First-principles data

surface reaction Nb(CH3)3Cl2(a) → Nb(CH3)2Cl2(a) + CH3(a) on Si-terminated NbSi2(10-12) with Cl preadsorbed at 7.8 atoms nm⁻², supercell area of 1.53 nm² by rev-vdW-DF2 (remark: this method missed its lab check on clean surfaces' barriers; the surface itself rearranges; an adsorbed state may be short-lived; the layer has a lower arrangement that the search missed; DFT didn't follow the whole path) → activation energy from the adsorbed reactant 0.57 eV
a-InGaZnO4 (6.9 OH/nm²), band of the antisymmetric deformation of SiH3 bonded to O (mixed with the umbrella of SiH3 bonded to O; Si-O stretch of O bonded to Ga and Si; the higher in wavenumber of 2 such; one mode per cell) at the reacting site before the step O-SiH3* + H2O → O-SiH2(OH)* + H2 (earlier: SiH3(NiPr2) binds at O-H and loses NiPr2 as HNiPr2), 1.2 nm² surface cell by r²SCAN+rVV10 (remark: one small patch, and a learned potential made the glass) → band composition (share of the assigned motion) 42 %
sphalerite zinc selenide, silver replacing zinc, net magnetization 1 μB (q = 0), 0 μB (q = -1) by r2SCAN meta-GGA (remark: such values missed their lab check) → Franck–Condon relaxation energy in charge state 0 after a vertical transition from charge state -1 0.10 eV, electron–phonon coupling strength (Huang–Rhys factor) in charge state 0, from the geometry of charge state -1 5.2, ħω_eff, charge state q = 0, along the 0/-1 configuration coordinate 12 meV, Franck–Condon relaxation energy in charge state -1 after a vertical transition from charge state 0 0.12 eV, electron–phonon coupling strength (Huang–Rhys factor) in charge state -1, from the geometry of charge state 0 6.1, ħω_eff, charge state q = -1, along the 0/-1 configuration coordinate 13 meV
ordered In0.125Al0.875N (Cm), palladium replacing indium, alloy with ordered site occupancies by r²SCAN with HSE06 band edges → zero-phonon transition energy for hole capture by the q = -1 defect 2.80 eV, reorganization energy for hole capture by the q = -1 defect 0.54 eV, mean energy of the phonons coupled to hole capture by a centre of charge -1 78 meV, lower bound on the HR factor for hole capture at charge -1 6.9, classical NMP hole-capture barrier (initial charge state -1) 2.39 eV, emission FWHM at room temperature for hole capture in charge state -1 0.51 eV
amorphous multicomponent oxide with In, Ga and Zn cations in a mole ratio of 1:4:1, In atom (bonded to 6 O; 3.97 Å from the defect) at interstitial H (charge -1; as a hydroxyl; nearest metals Ga at 2.4 Å, In at 2.7 Å, Ga at 3.0 Å, Ga at 3.3 Å and Ga at 3.4 Å) by LAK on r²SCAN geometries (remark: such values missed their lab check, which had only other elements; a learned potential made the glass; metals trap two of the electrons, and in HSE06 such forms are almost never as stable as charge +1; includes a lasting rearrangement of the glass) → ¹¹⁵In C_Q -145 MHz
LiNbO3-type lithium tantalate, silver replacing lithium by HSE06 hybrid DFT → d_min(Ag–O), q = +1 2.11 angstrom, distance of the Ag atom from the lattice site, charge +1 0.03 angstrom, d_min(Ag–O), q = 0 2.19 angstrom, distance of the Ag atom from the lattice site, charge 0 0.47 angstrom
AlN(10-10) with Al–F and N–H capping, one per top atom, after 3.2 N per nm² have each given way to 3 F, removal of one surface atom as AlF3(g), 0.93 nm² supercell by r²SCAN+rVV10 (remark: not checked against measurements; a rebuilt layer, which a real surface needn't reach; an upper bound) → lowest removal energy found among the sites, with any ligands supplied by the surface 2.50 eV
adsorbate-free Co(0001), C atom (bonded to 3 H and Pt; one of 3 alike) of intact adsorbed Pt(MeCp)Me3, θ = 1.19 nm⁻² by r²SCAN on r²SCAN+rVV10 geometries (remark: at best metastable, as a reacted form is lower; the hole is probably overscreened in this small cell; a charge-transfer final state, so the main line may lie higher) → C Bader charge (core-hole state, incl. hole charge) -1.03 e, increase in the adsorbate's Bader electron population with the core hole (an overestimate of the charge transfer) 0.78
a-Ga-Zn-O (cation ratio Ga:Zn = 2:1), O atom (bonded to 2 Ga and 1 Zn; 2.93 Å from the defect) at an O vacancy (charge 0; the missing O was bonded to 2 Ga and 1 Zn; nearest metals Ga at 1.5 Å, Ga at 1.6 Å, Zn at 2.4 Å, Zn at 3.1 Å and Ga at 3.2 Å) by LAK on r²SCAN geometries (remark: such values missed their lab check; a learned potential made the glass) → NQCC C_Q for ¹⁷O 2.90 MHz
surface reaction Rh(CF3C(O)CC(CF3)O)_ads → Rh_ads + CF3C(O)CC(CF3)O_ads on Rh(100) by r²SCAN+rVV10//rev-vdW-DF2 (remark: the same calculation in rev-vdW-DF2 missed its lab check; a bond is so stretched that an adsorbate may be little more than its pieces; a ligand is bound by another atom than usual) → activation energy from the adsorbed reactant 0.80 eV
reactant complex of the gas-phase ligand exchange Cu(iPr-amd) + SiH(CH3)3 → CuH + Si(CH3)3(N(C(CH3)(NCH(CH3)2))(CH(CH3)2)), singlet; iPr-amd: N,N'-diisopropylacetamidinate by ωB97M-V//ωB97X-D3(BJ) (remark: not checked against measurements) → H − H(separated reactants) at 298 K -97.9 kJ mol⁻¹
a-Ga-Zn-O (cation ratio Ga:Zn = 1:2), O atom (neighbours Ga at 1.83 Å (which has 4 O), Zn at 1.90 Å (3 O), Zn at 2.01 Å (4 O); 2.82 Å from the defect) at an O vacancy (charge 0; the missing O was bonded to 1 Ga and 3 Zn; nearest metals Zn at 1.5 Å, Ga at 1.7 Å, Zn at 2.0 Å, Zn at 3.1 Å and Zn at 3.2 Å), spectrum broadened by 1 eV, photon energies calibrated using the experimental ZnO peak by r²SCAN with a full core hole (remark: such values missed their lab check; a learned potential made the glass) → photon energy of the 5th of 5 absorption maxima at the oxygen K edge 545.6 eV
bare TiN(100), surface Ti atom (bonded to 5 N, and to Cl of the adsorbate; level with the adsorbate-free surface's top heavy atom; one of 3 alike) beside reacted GaCl3 (split into ClGa (on Ti) and 2 × Cl (on Ti)), coverage 0.86 per nm² by r²SCAN ΔSCF on r²SCAN+rVV10 geometries (remark: its lab check passed, but had no case like this; other products may be lower) → ΔBE(Ti 2p3/2) vs. the substrate peak 0.40 eV, Ti 2p3/2 CLS in the initial-state approximation, relative to the substrate peak 0.51 eV, relaxation contribution to the Ti 2p3/2 chemical shift with respect to the substrate peak -0.11 eV
reaction Al(EtCp)Cl* → Al(EtCp)* + Cl* on Al/Ru-terminated RuAl(110) by optB88-vdW//rev-vdW-DF2 (remark: the same calculation in rev-vdW-DF2 missed its lab check; an adsorbate's ring lies on the surface, and has nearly left its metal) → activation energy from the adsorbed reactant 0.47 eV
bare Al(111) substrate, ordered monolayer of the phosphonic acid C4H11O3P (R-PO(OH)2 → RPO3* + H2, R = butyl), 4.84 × 10¹⁴ molecules/cm², 1 per cell by rev-vdW-DF2 (remark: not checked against measurements; a thicker slab binds a little more weakly; the molecules pull a cation off the surface, and may etch it) → reaction energy per molecule relative to the uncoated surface and gas-phase molecules (negative = favorable) -4.15 eV, SAM formation energy per area vs the unfunctionalized surface and gas-phase precursor (favorable when negative) -20.1 eV/nm²
adsorbate-free Ru(0001), I atom (bonded to Ti, and to Ru of the surface; one of 2 alike) of intact adsorbed TiI4, θ = 0.99 nm⁻² by PBEsol ΔSCF on r²SCAN+rVV10 geometries (remark: its lab check passed, but had no case like this; partly dissociated, with a bond stretched by over 18%; at best metastable, as a reacted form is lower) → I 3d5/2 binding energy (referenced to the Fermi level, calibrated to one measured line) 619.66 eV